Compound  Case  Functional  Remark  Result
amorphous InGaZnO$_{4}$ cooled from the melt at 3 K/ps  O atom (bonded to 1 In, 2 Ga and 1 Zn; 2.64 Å from the defect) at an O vacancy with one H 3.4 Å away (charge -1; as H on metal; the missing O was bonded to 2 Ga and 2 Zn; the metals nearest to the vacant site are Zn at 1.3 Å, Zn at 1.6 Å, Ga at 2.3 Å, In at 2.8 Å and Ga at 3.2 Å)  DFT-r2SCAN  not checked against measurements; a learned potential made the glass; it may ionize in a larger cell; metals trap two of the electrons, and in HSE06 such forms are almost never as stable as charge +1; without the cell's charged background, about 0.2 eV higher per unit of positive charge; with the core hole its sign may differ  initial-state O 1s binding-energy shift (relative to its element's mean in the defect-free film) 0.40 eV; initial-state O 1s binding-energy shift (relative to the same atom without the defect) 0.25 eV
indium zinc oxide (amorphous, 5 In per 1 Zn)  O atom (bonded to 3 In and 1 Zn; 3.98 Å from the defect) at interstitial H (charge -1; as a hydroxyl; nearest metals Zn at 2.3 Å, Zn at 2.6 Å, In at 2.7 Å, In at 2.7 Å and In at 3.0 Å)  DFT-r2SCAN  not checked against measurements; a learned potential made the glass; it may ionize in a larger cell; metals trap two of the electrons, and in HSE06 such forms are almost never as stable as charge +1; includes a lasting rearrangement of the glass; without the cell's charged background, about 0.2 eV higher per unit of positive charge; with the core hole its sign may differ  initial-state O 1s binding-energy shift (relative to its element's mean in the defect-free film) 0.09 eV; initial-state O 1s binding-energy shift (relative to the same atom without the defect) 0.33 eV
indium gallium oxide (amorphous, 1 In per 1 Ga)  O atom (bonded to 1 In and 2 Ga; 3.20 Å from the defect) at an O vacancy (charge +2; the missing O was bonded to 1 In and 2 Ga; nearest metals Ga at 2.1 Å, In at 2.3 Å, Ga at 2.4 Å, Ga at 3.0 Å and In at 3.5 Å)  DFT-r2SCAN  not checked against measurements; a learned potential made the glass; without the cell's charged background, about 0.2 eV higher per unit of positive charge; with the core hole its sign may differ  initial-state O 1s binding-energy shift (relative to its element's mean in the defect-free film) 0.04 eV; initial-state O 1s binding-energy shift (relative to the same atom without the defect) -0.06 eV
a-Ga$_{2}$O$_{3}$  O atom (bonded to 3 Ga; 3.64 Å from the defect) at interstitial H (charge -1; as H on metal; nearest metals Ga at 1.6 Å, Ga at 2.8 Å, Ga at 2.9 Å, Ga at 3.0 Å and Ga at 3.2 Å)  DFT-r2SCAN  not checked against measurements; a learned potential made the glass; usually not the lowest form at this charge; without the cell's charged background, about 0.2 eV higher per unit of positive charge; with the core hole its sign may differ  initial-state O 1s binding-energy shift (relative to its element's mean in the defect-free film) -0.06 eV; initial-state O 1s binding-energy shift (relative to the same atom without the defect) -0.04 eV
gallium zinc oxide (amorphous, 2 Ga per 1 Zn)  O atom (bonded to 2 Ga and 1 Zn; 2.35 Å from the defect) at an O vacancy holding two H (charge +2; as one H on metal and a hydroxyl; the missing O was bonded to 2 Ga and 1 Zn; nearest metals Zn at 1.7 Å, Ga at 1.8 Å, Ga at 3.1 Å, Ga at 3.3 Å and Ga at 3.3 Å)  DFT-r2SCAN  not checked against measurements; a learned potential made the glass; includes a lasting rearrangement of the glass; without the cell's charged background, about 0.2 eV higher per unit of positive charge; with the core hole its sign may differ  initial-state O 1s binding-energy shift (relative to its element's mean in the defect-free film) 0.17 eV; initial-state O 1s binding-energy shift (relative to the same atom without the defect) 0.13 eV
indium zinc oxide (amorphous, 1 In per 2 Zn)  O atom (bonded to 2 In and 2 Zn; 2.48 Å from the defect) at an O vacancy holding two H (charge +2; as one H on metal and a hydroxyl; the missing O was bonded to 2 In and 2 Zn; nearest metals In at 2.1 Å, Zn at 2.1 Å, Zn at 2.4 Å, In at 2.8 Å and Zn at 3.0 Å)  DFT-r2SCAN  not checked against measurements; a learned potential made the glass; without the cell's charged background, about 0.2 eV higher per unit of positive charge; with the core hole its sign may differ  initial-state O 1s binding-energy shift (relative to its element's mean in the defect-free film) 0.26 eV; initial-state O 1s binding-energy shift (relative to the same atom without the defect) 0.45 eV
gallium zinc oxide (amorphous, 1 Ga per 5 Zn)  O atom (bonded to 1 Ga and 2 Zn; 3.06 Å from the defect) at an O vacancy (charge 0; the missing O was bonded to 2 Ga and 1 Zn; nearest metals Ga at 1.3 Å, Ga at 1.5 Å, Zn at 2.6 Å, Zn at 3.1 Å and Zn at 3.1 Å)  DFT-r2SCAN  not checked against measurements; a learned potential made the glass; with the core hole its sign may differ  initial-state O 1s binding-energy shift (relative to its element's mean in the defect-free film) -0.68 eV; initial-state O 1s binding-energy shift (relative to the same atom without the defect) -0.15 eV
amorphous indium gallium zinc oxide with an atomic ratio of In:Ga:Zn = 1:1:2  O atom (bonded to 1 In and 3 Zn; 3.00 Å from the defect) at an O vacancy (charge +2; the missing O was bonded to 2 In and 2 Zn; nearest metals Zn at 2.3 Å, In at 2.3 Å, In at 2.3 Å, Zn at 2.8 Å and Zn at 3.2 Å)  DFT-r2SCAN  not checked against measurements; a learned potential made the glass; without the cell's charged background, about 0.2 eV higher per unit of positive charge; with the core hole its sign may differ  initial-state O 1s binding-energy shift (relative to its element's mean in the defect-free film) 0.30 eV; initial-state O 1s binding-energy shift (relative to the same atom without the defect) 0.44 eV
amorphous indium gallium zinc oxide with an atomic ratio of In:Ga:Zn = 3:2:1  O atom (neighbours Ga at 1.90 Å (which has 4 O), In at 2.28 Å (5 O), In at 2.34 Å (6 O), In at 2.35 Å (5 O); 2.48 Å from the defect) at an O vacancy (charge 0; the missing O was bonded to 4 In; nearest metals In at 1.7 Å, In at 2.1 Å, In at 2.1 Å, In at 2.3 Å and Ga at 3.3 Å)  DFT-r2SCAN  not checked against measurements; a learned potential made the glass; with the core hole its sign may differ  initial-state O 1s binding-energy shift (relative to its element's mean in the defect-free film) 0.16 eV; initial-state O 1s binding-energy shift (relative to the same atom without the defect) 0.60 eV
amorphous In-Ga oxide (In:Ga = 1:5)  O atom (bonded to 1 In and 2 Ga; 2.81 Å from the defect) at an O vacancy holding one H (charge -1; as H on metal; the missing O was bonded to 1 In and 2 Ga; nearest metals In at 1.8 Å, Ga at 2.0 Å, Ga at 2.2 Å, Ga at 3.3 Å and Ga at 3.5 Å)  DFT-r2SCAN  not checked against measurements; a learned potential made the glass; metals trap two of the electrons, and in HSE06 such forms are almost never as stable as charge +1; without the cell's charged background, about 0.2 eV higher per unit of positive charge; with the core hole its sign may differ  initial-state O 1s binding-energy shift (relative to its element's mean in the defect-free film) -0.39 eV; initial-state O 1s binding-energy shift (relative to the same atom without the defect) 0.04 eV
amorphous In-Ga-Zn oxide (In:Ga:Zn = 2:2:1)  O atom (bonded to 2 In, 1 Ga and 1 Zn; 2.64 Å from the defect) at interstitial H (charge +1; as a hydroxyl; nearest metals In at 2.7 Å, Zn at 2.9 Å, In at 3.0 Å, Zn at 3.0 Å and In at 3.0 Å)  DFT-r2SCAN  not checked against measurements; a learned potential made the glass; includes a lasting rearrangement of the glass; without the cell's charged background, about 0.2 eV higher per unit of positive charge; with the core hole its sign may differ  initial-state O 1s binding-energy shift (relative to its element's mean in the defect-free film) 0.09 eV; initial-state O 1s binding-energy shift (relative to the same atom without the defect) 0.14 eV
indium gallium oxide (amorphous, 2 In per 1 Ga)  O atom (bonded to 4 In; 3.28 Å from the defect) at interstitial H (charge -1; as H on metal; nearest metals In at 1.8 Å, In at 2.0 Å, Ga at 2.4 Å, Ga at 3.3 Å and Ga at 3.6 Å)  DFT-r2SCAN  not checked against measurements; a learned potential made the glass; usually not the lowest form at this charge; without the cell's charged background, about 0.2 eV higher per unit of positive charge; with the core hole its sign may differ  initial-state O 1s binding-energy shift (relative to its element's mean in the defect-free film) 0.16 eV; initial-state O 1s binding-energy shift (relative to the same atom without the defect) -0.18 eV
indium zinc oxide (amorphous, 2 In per 1 Zn)  O atom (bonded to 2 In and 1 Zn; to 2 In and 2 Zn without the defect; 3.45 Å from the defect) at interstitial H (charge -1; as H on metal; nearest metals In at 2.0 Å, In at 2.1 Å, In at 2.8 Å, In at 3.0 Å and Zn at 3.0 Å)  DFT-r2SCAN  not checked against measurements; a learned potential made the glass; usually not the lowest form at this charge; includes a lasting rearrangement of the glass; without the cell's charged background, about 0.2 eV higher per unit of positive charge; with the core hole its sign may differ  initial-state O 1s binding-energy shift (relative to its element's mean in the defect-free film) -0.14 eV; initial-state O 1s binding-energy shift (relative to the same atom without the defect) -0.28 eV
amorphous indium gallium zinc oxide with an atomic ratio of In:Ga:Zn = 1:3:2  O vacancy holding two H (charge +2)  DFT-r2SCAN  not checked against measurements; a learned potential made the glass; without the cell's charged background, about 0.2 eV higher per unit of positive charge; with the core hole its sign may differ; some sites include a lasting rearrangement of the glass  initial-state O 1s binding-energy shift (averaged over the O other than a hydroxyl's within 4 Å of the defect, relative to the same atoms without it, mean over 8 sites) 0.19 eV; initial-state O 1s binding-energy shift (averaged over the O other than a hydroxyl's within 4 Å of the defect, relative to the same atoms without it, lowest of 8 sites) 0.06 eV; initial-state O 1s binding-energy shift (averaged over the O other than a hydroxyl's within 4 Å of the defect, relative to the same atoms without it, highest of 8 sites) 0.34 eV
gallium zinc oxide (amorphous, 5 Ga per 1 Zn)  O atom (bonded to 1 Ga and 2 Zn; 2.66 Å from the defect) at interstitial H (charge -1; as H on metal; nearest metals Ga at 1.6 Å, Zn at 2.2 Å, Zn at 2.8 Å, Ga at 2.9 Å and Ga at 3.0 Å)  DFT-r2SCAN  not checked against measurements; a learned potential made the glass; usually not the lowest form at this charge; without the cell's charged background, about 0.2 eV higher per unit of positive charge; with the core hole its sign may differ  initial-state O 1s binding-energy shift (relative to its element's mean in the defect-free film) -0.41 eV; initial-state O 1s binding-energy shift (relative to the same atom without the defect) 0.04 eV
gallium zinc oxide (amorphous, 1 Ga per 1 Zn)  O atom (of a hydroxyl; neighbours Ga at 2.02 Å (which has 6 O), Zn at 2.11 Å (3 O), Zn at 2.12 Å (4 O); H at 0.983 Å; 0.98 Å from the defect) at interstitial H (charge -1; as a hydroxyl; nearest metals Zn at 2.2 Å, Zn at 2.3 Å, Ga at 2.4 Å, Ga at 2.5 Å and Zn at 2.6 Å)  DFT-r2SCAN  not checked against measurements; a learned potential made the glass; metals trap two of the electrons; includes a lasting rearrangement of the glass; without the cell's charged background, about 0.2 eV higher per unit of positive charge; with the core hole its sign may differ  initial-state O 1s binding-energy shift (relative to its element's mean in the defect-free film) 0.66 eV; initial-state O 1s binding-energy shift (relative to the same atom without the defect) 1.50 eV
amorphous indium gallium zinc oxide with an atomic ratio of In:Ga:Zn = 2:1:3  O atom (neighbours Zn at 1.94 Å (which has 5 O), Zn at 1.94 Å (4 O), In at 2.15 Å (6 O), In at 2.28 Å (5 O)), pristine, quenched model 4  DFT-r2SCAN  not checked against measurements; a learned potential made the glass  initial-state O 1s binding-energy shift (relative to its element's mean in the defect-free film) -0.06 eV
amorphous In-Ga-Zn oxide (In:Ga:Zn = 1:2:1)  O atom (bonded to 1 In, 1 Ga and 2 Zn; to 1 Ga and 2 Zn without the defect; 3.08 Å from the defect) at an O vacancy (charge 0; the missing O was bonded to 1 In, 1 Ga and 1 Zn; nearest metals In at 1.3 Å, Ga at 1.7 Å, Zn at 3.2 Å, In at 3.4 Å and Zn at 3.5 Å)  DFT-r2SCAN  not checked against measurements; a learned potential made the glass; includes a lasting rearrangement of the glass; with the core hole its sign may differ  initial-state O 1s binding-energy shift (relative to its element's mean in the defect-free film) -0.10 eV; initial-state O 1s binding-energy shift (relative to the same atom without the defect) 0.27 eV
amorphous indium gallium zinc oxide with an atomic ratio of In:Ga:Zn = 4:1:1  O atom (bonded to 3 In and 1 Ga; 2.75 Å from the defect) at interstitial H (charge +1; as a hydroxyl; nearest metals In at 2.5 Å, In at 2.6 Å, In at 2.6 Å, In at 2.7 Å and Ga at 2.8 Å)  DFT-r2SCAN  not checked against measurements; a learned potential made the glass; without the cell's charged background, about 0.2 eV higher per unit of positive charge; with the core hole its sign may differ  initial-state O 1s binding-energy shift (relative to its element's mean in the defect-free film) 0.32 eV; initial-state O 1s binding-energy shift (relative to the same atom without the defect) 0.07 eV
amorphous In-Ga oxide (In:Ga = 1:2)  O atom (bonded to 2 In and 1 Ga; 3.33 Å from the defect) at an O vacancy (charge +2; the missing O was bonded to 1 In and 2 Ga; nearest metals In at 2.4 Å, Ga at 2.5 Å, Ga at 2.6 Å, Ga at 2.8 Å and Ga at 3.2 Å)  DFT-r2SCAN  not checked against measurements; a learned potential made the glass; includes a lasting rearrangement of the glass; without the cell's charged background, about 0.2 eV higher per unit of positive charge; with the core hole its sign may differ  initial-state O 1s binding-energy shift (relative to its element's mean in the defect-free film) -0.33 eV; initial-state O 1s binding-energy shift (relative to the same atom without the defect) 0.15 eV
amorphous indium gallium zinc oxide with an atomic ratio of In:Ga:Zn = 2:1:1  O atom (bonded to 1 In, 1 Ga and 2 Zn; 3.40 Å from the defect) at interstitial H (charge -1; as H on metal; nearest metals In at 1.8 Å, In at 1.9 Å, Zn at 2.7 Å, Zn at 3.0 Å and In at 3.2 Å)  DFT-r2SCAN  not checked against measurements; a learned potential made the glass; usually not the lowest form at this charge; without the cell's charged background, about 0.2 eV higher per unit of positive charge; with the core hole its sign may differ  initial-state O 1s binding-energy shift (relative to its element's mean in the defect-free film) 0.37 eV; initial-state O 1s binding-energy shift (relative to the same atom without the defect) 0.20 eV
amorphous In-Ga-Zn oxide (In:Ga:Zn = 1:4:1)  O atom (bonded to 2 Ga and 1 Zn; 3.44 Å from the defect) at an O vacancy (charge +2; the missing O was bonded to 3 Ga; nearest metals Ga at 1.6 Å, Ga at 2.3 Å, Ga at 3.0 Å, Ga at 3.2 Å and Ga at 3.3 Å)  DFT-r2SCAN  not checked against measurements; a learned potential made the glass; includes a lasting rearrangement of the glass; without the cell's charged background, about 0.2 eV higher per unit of positive charge; with the core hole its sign may differ  initial-state O 1s binding-energy shift (relative to its element's mean in the defect-free film) 0.42 eV; initial-state O 1s binding-energy shift (relative to the same atom without the defect) -0.01 eV
amorphous indium gallium zinc oxide with an atomic ratio of In:Ga:Zn = 2:3:1  O atom (bonded to 1 In and 2 Ga; to 2 In and 2 Ga without the defect; 3.39 Å from the defect) at interstitial H (charge +1; as a hydroxyl; nearest metals Ga at 2.3 Å, In at 2.6 Å, In at 2.7 Å, In at 2.9 Å and In at 2.9 Å)  DFT-r2SCAN  not checked against measurements; a learned potential made the glass; without the cell's charged background, about 0.2 eV higher per unit of positive charge; with the core hole its sign may differ  initial-state O 1s binding-energy shift (relative to its element's mean in the defect-free film) 0.13 eV; initial-state O 1s binding-energy shift (relative to the same atom without the defect) 0.15 eV
indium gallium oxide (amorphous, 3 In per 1 Ga)  O atom (bonded to 2 In and 1 Ga; 3.63 Å from the defect) at an O vacancy holding one H (charge +1; as H on metal; the missing O was bonded to 4 In; nearest metals In at 2.0 Å, In at 2.2 Å, In at 2.4 Å, In at 2.6 Å and In at 3.3 Å)  DFT-r2SCAN  not checked against measurements; a learned potential made the glass; without the cell's charged background, about 0.2 eV higher per unit of positive charge; with the core hole its sign may differ  initial-state O 1s binding-energy shift (relative to its element's mean in the defect-free film) 0.01 eV; initial-state O 1s binding-energy shift (relative to the same atom without the defect) 0.01 eV